Computed values

r²SCAN + transition-state theory with a kT/h prefactor predicts that V_O near the interface of SiO2 on Si0.5Ge0.5(001), Si0.5Ge0.5 lattice-matched in plane to Si (2.0 Å into the amorphous SiO2 from interface 1, total charge 0, reaction: Si-Si + H2 → Si-H + H-Si) (remark: one path at one site in one model; may include a change elsewhere in the stack; not checked against measurements) has a log10 of the zero-point-corrected forward rate per second (at 125 °C) of -9.6, a log10 of the zero-point-corrected forward rate per second (at 400 °C) of -0.2, a log10 of the zero-point-corrected reverse rate per second (at 125 °C) of -15.5 and a log10 of the zero-point-corrected reverse rate per second (at 400 °C) of -3.7.